| compound | space group | theory | remark | bulk over shear modulus | longitudinal sound speed [km/s] | transverse sound speed [km/s] | mean sound speed [km/s] | Debye temperature [K] | minimum lattice thermal conductivity [W/(m K)] |
|---|---|---|---|---|---|---|---|---|---|
| La2Ge | P-62m | DFT-r2SCAN | metallic, and in good metals electrons carry most of the heat | 2.20 | 3.50 | 1.86 | 2.08 | 197 | 0.41 |